First-principles data

4H-silicon carbide, aluminum–boron complex (Al(Si)–B(C)), 4H polytype, charge +1, spin 1/2, on the hexagonal site of Si and the quasi-cubic site of C, about Cs symmetry, nucleus: Si with 4 C at 1.88 to 1.89 Å, 4.74 Å from the atom with the most spin, mean of 2 alike | r2SCAN on HSE06 geometries (remark: this charge is never the stable one; probably depends on the cell's size; a mean over unlike nuclei or directions) | spin-up minus spin-down electron count in the atom's Voronoi cell 0.005 electrons
silicon, gold–iron complex (Au(Si)–Fe(i)), charge +1, spin 1, about Cs symmetry, nucleus: Fe with 9 Si at 2.42 to 2.86 Å and 1 Au at 2.59 Å, part of the defect and with the most spin | hybrid DFT (HSE06) (remark: may be spin-contaminated) | spin-up minus spin-down electron count in the atom's Voronoi cell 2.884 electrons | integrated s spin density inside the atomic PAW sphere 0.025 electrons | p contribution to the site's PAW-sphere spin magnetisation 0.015 electrons | d-projected spin magnetization within the atom's PAW sphere 2.818 electrons
monoclinic hafnium oxide, strontium–lithium complex (Sr(Hf)–Li(i)), charge 0, spin 1/2, about C1 symmetry, nucleus: Hf with 7 O at 2.02 to 2.21 Å, 2.2 Å from the atom with the most spin | DD-PBE0 on HSE06 geometries (remark: this charge is never the stable one) | spin-up minus spin-down electron count in the atom's Voronoi cell -0.004 electrons
beta-Si3N4 in P63/m, Tc on Si's site, charge 0, spin 1/2, about Cs symmetry, nucleus: Tc with 4 N at 1.87 to 2.02 Å, part of the defect and with the most spin | hybrid DFT (HSE06) | spin-up minus spin-down electron count in the atom's Voronoi cell 0.736 electrons | integrated s spin density inside the atomic PAW sphere 0.003 electrons | d-projected spin magnetization within the atom's PAW sphere 0.690 electrons
rutile tin dioxide, ruthenium atom occupying a tin lattice site (Ru(Sn)), charge +1, spin 3/2, about D2h symmetry, nucleus: Sn with 6 O at 2.04 to 2.12 Å, 3.2 Å from the atom with the most spin, mean of 2 alike | DD-PBE0 on HSE06 geometries | spin-up minus spin-down electron count in the atom's Voronoi cell 0.011 electrons
α-quartz SiO2 in P3221, Ga on Si's site next to interstitial Cu, charge +1, spin 1/2, about C1 symmetry, nucleus: Cu with 4 O at 1.85 to 2.37 Å, part of the defect and with the most spin | DD-PBE0 on HSE06 geometries | spin-up minus spin-down electron count in the atom's Voronoi cell 0.841 electrons
hexagonal La2O3 in P-3m1, Ni on La's site, charge -1, spin 1, about C3v symmetry, nucleus: Ni with 4 O at 2.00 to 2.03 Å, part of the defect and with the most spin | PBEsol on HSE06 geometries | spin-up minus spin-down electron count in the atom's Voronoi cell 1.565 electrons
alpha-alumina in R-3c, germanium–germanium complex (Ge(Al)–Ge(Al)), charge +1, spin 1/2, about C3 symmetry, nucleus: Al with 6 O at 1.83 to 2.00 Å, 3.4 Å from the atom with the most spin, mean of 3 alike | PBEsol on HSE06 geometries (remark: this charge is never the stable one) | spin-up minus spin-down electron count in the atom's Voronoi cell 0.003 electrons
hafnon (hafnium silicate), aluminum–fluorine complex (Al(Si)–F(O)), charge -1, spin 1/2, about Cs symmetry, nucleus: Si with 4 O at 1.60 to 1.63 Å, 3.64 Å from the atom with the most spin, mean of 2 alike | r2SCAN on HSE06 geometries (remark: this charge is never the stable one) | spin-up minus spin-down electron count in the atom's Voronoi cell 0.009 electrons
HZO in Pc, lanthanum–titanium complex (La(Zr)–Ti(Hf)), polar orthorhombic phase, Hf and Zr in alternate (001) planes, charge -2, spin 1/2, about C1 symmetry, nucleus: Hf with 7 O at 2.04 to 2.23 Å, 3.49 Å from the atom with the most spin | hybrid DFT (HSE06) | spin-up minus spin-down electron count in the atom's Voronoi cell 0.001 electrons | d-projected spin magnetization within the atom's PAW sphere 0.001 electrons
C in Fd-3m, Au on C's site, charge +2, spin 1/2, about C3v symmetry, nucleus: Au with 7 C at 1.89 to 2.54 Å, part of the defect, 1.89 Å from the atom with the most spin | hybrid DFT (HSE06) | spin-up minus spin-down electron count in the atom's Voronoi cell 0.160 electrons | integrated s spin density inside the atomic PAW sphere -0.001 electrons | p contribution to the site's PAW-sphere spin magnetisation 0.158 electrons | d-projected spin magnetization within the atom's PAW sphere 0.071 electrons